formula, system, functional, remark, result
CH3-terminated amorphous SiO2 (4.1 Si-CH3 nm⁻²), "surface C atom (bonded to 4 H; 2.3 Å below the adsorbate-free surface's top heavy atom) beside reacted atomic H (turned into CH4 (with CH3 from the slab, with no bond to the surface)), at a coverage of 0.69/nm²", HSE06 ΔSCF on r²SCAN+rVV10 geometries, "its lab check passed, but had no case like this; one small patch, and a learned potential made the glass; other products may be lower", "C 1s binding energy (referenced to the vacuum level of the adsorbate-free surface, calibrated to one measured line) 289.03 eV"
adsorbate-free Ru(0001), "C atom (bonded to 3 H and N; one of 4 alike) of intact adsorbed Hf(NEtMe)4, at a coverage of 0.63/nm²", PBEsol ΔSCF on r²SCAN+rVV10 geometries, "its lab check passed, but had no case like this", C 1s core-level binding energy relative to EF (calibrated against one experimental peak) 285.27 eV